When Sc3Se2O2 (C2/m) is calculated with DFT (r2SCAN), the average O-site bond length (5 nearest neighbors) is 2.263 Å.